{"formula": "LiIrF5", "sg": "C2/c", "xc": "DFT (r2SCAN)", "d_NN(Li–F) [Å]": 1.88, "d_NN(Ir–F) [Å]": 1.91}
{"formula": "Mn3GeC", "sg": "Cmcm", "xc": "DFT (r2SCAN)", "d_NN(Mn–C) [Å]": 1.99, "d_NN(Mn–Ge) [Å]": 2.55}
{"formula": "BaNiSb2", "sg": "Cmcm", "xc": "r²SCAN+rVV10", "d_NN(Ni–Sb) [Å]": 2.54, "d_NN(Ba–Sb) [Å]": 3.53}
{"formula": "IrPd2Zn3", "sg": "P4/mmm", "xc": "DFT (r2SCAN)", "d_NN(Ir–Zn) [Å]": 2.59, "d_NN(Pd–Zn) [Å]": 2.61}
{"formula": "Fr3VBr6", "sg": "R-3c", "xc": "r²SCAN+U+rVV10", "d_NN(V–Br) [Å]": 2.57, "d_NN(Fr–Br) [Å]": 3.65}
{"formula": "Cu2PtGa", "sg": "P21/m", "xc": "DFT (r2SCAN)", "Cu–Cu nearest-neighbor distance [Å]": 2.44, "d_NN(Cu–Ga) [Å]": 2.49, "d_NN(Pt–Ga) [Å]": 2.55}
{"formula": "C15H16O4S", "sg": "P-1", "xc": "r²SCAN+rVV10", "d_NN(C–H) [Å]": 1.08, "d_NN(C–O) [Å]": 1.35, "C–C nearest-neighbor distance [Å]": 1.38, "d_NN(O–S) [Å]": 1.43}
{"formula": "Y3BiSe6", "sg": "P21/m", "xc": "r²SCAN+rVV10", "d_NN(Y–Se) [Å]": 2.79, "d_NN(Bi–Se) [Å]": 2.88}
{"formula": "Na2Ca2US6", "sg": "C2/m", "xc": "r²SCAN+rVV10", "d_NN(U–S) [Å]": 2.55, "d_NN(Ca–S) [Å]": 2.79, "d_NN(Na–S) [Å]": 2.86}
{"formula": "Y2ScPd2", "sg": "P4/mbm", "xc": "DFT (r2SCAN)", "Pd–Pd nearest-neighbor distance [Å]": 2.85, "d_NN(Y–Pd) [Å]": 2.91, "d_NN(Sc–Pd) [Å]": 2.92}
{"formula": "Li6CrCl8", "sg": "I4/mmm", "xc": "r²SCAN+U", "d_NN(Cr–Cl) [Å]": 2.42, "d_NN(Li–Cl) [Å]": 2.54}
{"formula": "YFeBC", "sg": "P4/nmm", "xc": "DFT (r2SCAN)", "d_NN(B–C) [Å]": 1.47, "d_NN(Fe–B) [Å]": 2.25, "d_NN(Y–C) [Å]": 2.45}
{"formula": "C9H13N5S2", "sg": "P-1", "xc": "r²SCAN+rVV10", "d_NN(H–N) [Å]": 1.02, "d_NN(C–H) [Å]": 1.08, "d_NN(C–N) [Å]": 1.33, "d_NN(C–S) [Å]": 1.69}
{"formula": "LaNiGeSi2", "sg": "I4mm", "xc": "DFT (r2SCAN)", "d_NN(Ni–Si) [Å]": 2.32, "d_NN(Ni–Ge) [Å]": 2.41, "d_NN(La–Ge) [Å]": 3.14}
{"formula": "Rb2PbSi3O9", "sg": "P63/m", "xc": "DFT (r2SCAN)", "d_NN(Si–O) [Å]": 1.60, "d_NN(Pb–O) [Å]": 2.14, "d_NN(Rb–O) [Å]": 2.90}
{"formula": "Li2InIO6", "sg": "R3", "xc": "DFT (r2SCAN)", "d_NN(I–O) [Å]": 1.87, "d_NN(Li–O) [Å]": 1.95, "d_NN(In–O) [Å]": 2.11}
{"formula": "Rb3Sc2US6", "sg": "C2/m", "xc": "r²SCAN+rVV10", "d_NN(Sc–S) [Å]": 2.64, "d_NN(U–S) [Å]": 2.79, "d_NN(Rb–S) [Å]": 3.20}
{"formula": "CuHgPO4", "sg": "C2/m", "xc": "DFT (r2SCAN)", "d_NN(P–O) [Å]": 1.53, "d_NN(Cu–O) [Å]": 1.92, "d_NN(Hg–O) [Å]": 2.35}
{"formula": "TbNiGe", "sg": "Pnma", "xc": "DFT (r2SCAN)", "d_NN(Ni–Ge) [Å]": 2.44, "d_NN(Tb–Ni) [Å]": 2.90}
{"formula": "Sr5Sb3O", "sg": "I4/mcm", "xc": "r²SCAN+rVV10", "d_NN(Sr–O) [Å]": 2.36, "d_NN(Sr–Sb) [Å]": 3.34}
{"formula": "Ga3Al", "sg": "Imm2", "xc": "DFT (r2SCAN)", "d_NN(Ga–Al) [Å]": 2.77, "Ga–Ga nearest-neighbor distance [Å]": 2.85}
{"formula": "La2Pt2Au3", "sg": "C2/m", "xc": "DFT (r2SCAN)", "Pt–Pt nearest-neighbor distance [Å]": 2.67, "d_NN(Pt–Au) [Å]": 2.80, "d_NN(La–Pt) [Å]": 2.95}
{"formula": "Zn3Mn2Si4O14", "sg": "C2/c", "xc": "r²SCAN+U", "d_NN(Si–O) [Å]": 1.61, "d_NN(Mn–O) [Å]": 1.88, "d_NN(Zn–O) [Å]": 1.97}
{"formula": "NbRhGa", "sg": "P-62m", "xc": "DFT (r2SCAN)", "d_NN(Rh–Ga) [Å]": 2.62, "d_NN(Nb–Rh) [Å]": 2.71}
{"formula": "Sr4N2IF", "sg": "R-3m", "xc": "DFT (r2SCAN)", "d_NN(Sr–N) [Å]": 2.62, "d_NN(Sr–F) [Å]": 2.78, "d_NN(Sr–I) [Å]": 3.44}
{"formula": "BiPS4", "sg": "P21/c", "xc": "r²SCAN+rVV10", "d_NN(P–S) [Å]": 2.02, "d_NN(Bi–S) [Å]": 2.75}
{"formula": "Sr2BiScO6", "sg": "R-3", "xc": "DFT (r2SCAN)", "d_NN(Bi–O) [Å]": 2.09, "d_NN(Sc–O) [Å]": 2.09, "d_NN(Sr–O) [Å]": 2.52}
{"formula": "ZrNi4Pt", "sg": "F-43m", "xc": "DFT (r2SCAN)", "Ni–Ni nearest-neighbor distance [Å]": 2.36, "d_NN(Ni–Pt) [Å]": 2.79, "d_NN(Zr–Ni) [Å]": 2.79}
{"formula": "Pb4I3Br5", "sg": "P3m1", "xc": "r²SCAN+rVV10", "d_NN(Pb–Br) [Å]": 3.04, "d_NN(Pb–I) [Å]": 3.22}
{"formula": "NaLiTeS3", "sg": "P21/m", "xc": "DFT (r2SCAN)", "d_NN(Li–S) [Å]": 2.41, "d_NN(Te–S) [Å]": 2.50, "d_NN(Na–S) [Å]": 2.85}
{"formula": "YRh2Ga", "sg": "R-3m", "xc": "DFT (r2SCAN)", "d_NN(Rh–Ga) [Å]": 2.50, "d_NN(Y–Rh) [Å]": 3.02, "d_NN(Y–Ga) [Å]": 3.19}
{"formula": "HfCr3Pt12", "sg": "P4/mmm", "xc": "DFT (r2SCAN)", "d_NN(Cr–Pt) [Å]": 2.73, "Pt–Pt nearest-neighbor distance [Å]": 2.75, "d_NN(Hf–Pt) [Å]": 2.78}